DFT results

Ni15Sn4Sb (P4/mmm, #123), zinc atom occupying a nickel lattice site (Zn_{Ni}) (site 5 of 6), with 6.67% zinc by MS0 (remark: doubtful: the average over energy may be far from the value at the Fermi level itself, and can even change the other way) => density of states within about 0.4 eV of the Fermi energy 0.679 states/eV per atom
Ca2Pt3CuAl4 (P-4m2, #115), neutral platinum vacancy (V_{Pt}) (4-fold site), supercell of 30 atoms by DFT-PBEsol (remark: doubtful: it relaxed to a cell whose proportions differ from the given one's by over 8%) => density of states within about 0.4 eV of the Fermi energy 0.460 states/eV per atom
Ta2NbWRu2 (Cmmm), neutral Ta vacancy, 24-atom cell by DFT-HSE06 => density of states within about 0.4 eV of the Fermi energy 0.291 states/eV per atom
CoNi2Cu5 (Pm, #6), neutral nickel vacancy (V_{Ni}) (next to 1 Co, 7 Cu and 4 Ni), supercell of 32 atoms by DFT-PBEsol => density of states within about 0.4 eV of the Fermi energy 0.807 states/eV per atom, DOS spin polarization near EF -46.40 %, total spin magnetic moment of the cell 8.954 Bohr magnetons, largest local magnetic moment (spin contribution) 1.679 Bohr magnetons
6R-tantalum disulfide, palladium atom occupying a tantalum lattice site (Pd_{Ta}) (site 1 of 2), site fraction 1/8 by r2SCAN+SOC => density of states within about 0.4 eV of the Fermi energy 0.509 states/eV per atom
IrO2 (iridium oxide) (P42/mnm, #136), cobalt atom occupying an iridium lattice site (Co_{Ir}), with 25% cobalt by TM => density of states within about 0.4 eV of the Fermi energy 0.485 states/eV per atom
Ti2RuPt5 (Pbam), neutral Ti vacancy, 32-atom cell by HSEsol => density of states within about 0.4 eV of the Fermi energy 0.457 states/eV per atom
Ta2Si (ditantalum silicide) (I4/mcm, #140) by DFT-HSE06 => density of states within about 0.4 eV of the Fermi energy 0.432 states/eV per atom
YbAu2 (I4/mmm, #139), hafnium atom occupying an ytterbium lattice site (Hf_{Yb}), site fraction 1/9 by DFT-r2SCAN (remark: doubtful) => density of states within about 0.4 eV of the Fermi energy 4.522 states/eV per atom
CoNi5S8 (I-4m2, #119) by DFT-HSE06 => density of states within about 0.4 eV of the Fermi energy 0.315 states/eV per atom
TiNi2Cu (P4/mmm, #123), neutral nickel-on-copper antisite (Ni_{Cu}), supercell of 32 atoms by AM05 => density of states within about 0.4 eV of the Fermi energy 0.518 states/eV per atom
ordered Zr0.25Ti0.75Au (P4mm, #99) by DFT-HSE06 => density of states within about 0.4 eV of the Fermi energy 0.401 states/eV per atom
TaRu3B (Pm-3m) by DFT-PBEsol => density of states within about 0.4 eV of the Fermi energy 0.306 states/eV per atom
Lu5Sn3 (P63/mcm, #193), titanium atom occupying a lutetium lattice site (Ti_{Lu}) (8-fold site), with 10% titanium by DFT-HSE06 => density of states within about 0.4 eV of the Fermi energy 0.354 states/eV per atom, DOS spin polarization near EF 18.79 %
Mg3Y2Cu (R-3m, #166), neutral magnesium-on-copper antisite (Mg_{Cu}), supercell of 24 atoms by DFT-PBEsol => density of states within about 0.4 eV of the Fermi energy 0.989 states/eV per atom
Hf2V3Fe (R-3m, #166), zirconium atom occupying a hafnium lattice site (Zr_{Hf}), site fraction 1/8 by SOGGA => density of states within about 0.4 eV of the Fermi energy 1.007 states/eV per atom